1. NiPSe3 (C2/m, #12): r2SCAN+rVV10 formation energy -0.3 eV/atom
2. Zr2InN MAX phase: r²SCAN formation energy -1.2 eV/atom
3. CrBS3 (R-3c, #167): r2SCAN+rVV10 formation energy -0.7 eV/atom
4. ordered W0.5Mo0.5O3 (P4/nmm, #129): r2SCAN+U formation energy -2.0 eV/atom
5. CaHf3S6 (C2/m): r2SCAN+rVV10 formation energy -1.9 eV/atom
6. K2MnV2O7 (P-42_1m, #113): r2SCAN+rVV10 formation energy -2.5 eV/atom
7. Al10Si21As9 (P-4m2): r²SCAN formation energy -0.3 eV/atom
8. Pd5CuZnH3 (I4mm, #107): r2SCAN+rVV10 formation energy -0.2 eV/atom
9. Ra2PbTiO6 (P4mm, #99): r²SCAN formation energy -2.6 eV/atom
10. MgZrRhGa (F-43m): r²SCAN formation energy -0.6 eV/atom
11. CsZnScS3 (Pnma): r2SCAN+rVV10 formation energy -1.7 eV/atom
12. Mg19BeSe19S (R3m, #160): r2SCAN+rVV10 formation energy -1.4 eV/atom